α-quartz SiO2 (P3221), interstitial Pt, charge -1, spin 1/2, about C1 symmetry, nucleus: O with 2 Si at 1.60 to 1.86 Å and 1 Pt at 2.35 Å, 2.35 Å from the atom with the most spin
functional: r2SCAN on HSE06 geometries
remark: this charge is never the stable one; in a test radical the isotropic part was over 25% off the all-electron value
¹⁷O Fermi contact term: -110 MHz
oxygen-17 anisotropic hyperfine constant b, defined by A∥ = a + 2b: -32.5 MHz